DFT results

r2SCAN+rVV10 gives C2H8Cl2CuN4 (space group C2/c) a mean Bader charge (Cu) of 1.03 e, a mean Bader charge (C) of 0.27 e, a mean Bader charge (N) of -0.42 e, a mean Bader charge (H) of 0.18 e and a mean Bader charge (Cl) of -0.65 e. HSE06 hybrid DFT predicts that Ba2InRhO6 (space group Fm-3m) has a calculated band gap of 1.30 eV. r2SCAN meta-GGA gives SrSn2F11 (space group Cmmm) an energy above hull of 41 meV/atom, a cohesive energy of 4.09 eV/atom, a density of 3.65 g/cm³ and a formation energy with spin-orbit coupling of -2.801 eV/atom. r2SCAN meta-GGA gives ZnCu3Pt4 (space group I4/mmm) a mean interband ε2 from 800 to 2500 nm of 40. r2SCAN meta-GGA gives SnScAgSe3 (space group Cmcm) an energy above hull of 50 meV/atom, a cohesive energy of 3.92 eV/atom, a density of 5.60 g/cm³ and a formation energy with spin-orbit coupling of -0.956 eV/atom. r2SCAN+U predicts that TiUBiO6 (space group P-31c) has a mean Bader charge (Bi) of 2.07 e, a mean Bader charge (U) of 2.82 e, a mean Bader charge (Ti) of 2.37 e and a mean Bader charge (O) of -1.21 e. r2SCAN+U+rVV10 predicts that MnLiCs2Br6 (space group P-3m1) has an electrons per atom (filled shells, Cs 5p) of 6.0, a band centre from the Fermi level (filled shells, Cs 5p) of -7.04 eV, an electrons per atom (filled shells, Mn 3d) of 5.2, a band centre from the Fermi level (filled shells, Mn 3d) of -3.93 eV, an electrons per atom (filled shells, Br 4p) of 5.6 and a band centre from the Fermi level (filled shells, Br 4p) of -1.86 eV. r2SCAN meta-GGA predicts that MgCuGa2 (space group Cmcm) has a mean Bader basin volume (Mg) of 6.4 Å³, a mean Bader basin volume (Cu) of 17.8 Å³ and a mean Bader basin volume (Ga) of 19.7 Å³. r2SCAN+rVV10 predicts that Ba4Sb2O (space group P21/m) has a mean electron mass of 0.55 electron masses. r2SCAN meta-GGA gives Rh2NiB2 (space group C2/c) a permittivity at 633 nm (ε1) of 0.25 and a permittivity at 633 nm (ε2) of 24. r2SCAN meta-GGA predicts that AgMg15 (space group P-6m2) has a mean Bader basin volume (Mg) of 13.8 Å³ and a mean Bader basin volume (Ag) of 47.7 Å³. r2SCAN+U gives UNiCeO6 (space group P-31c) a magnetisation of 0.19 T.